First-principles data

[r2SCAN] GdPt2Au2 in Cmmm: first-step N2 uptake by mass = 0.4 %